Computed values

[PBEsol ΔSCF on r2SCAN+rVV10 geometries] clean (110) surface of NiAl, C atom (bonded to O and Cr, and to Ni of the surface; one of 2 alike) of intact adsorbed Cr(CO)6, coverage 1.08 per nm² (remark: not checked against measurements; at best metastable, as a reacted form is lower): XPS chemical shift of C 1s vs. C bonded to O and Cr in the free Cr(CO)6 molecule, corrected by adding the adsorbate-free surface's work function = -3.12 eV
[r2SCAN+rVV10] scandium-doped wurtzite AlN (20.8% of cation sites), stress-free, one quasi-random Al38Sc10N48 cell, uniform polarization reversal through the layered hexagonal structure: half the switched polarization along c = 120.7 μC cm⁻², average anion displacement relative to the cations = 1.117 Å, average dynamical charge per anion along the switching path = -2.99 e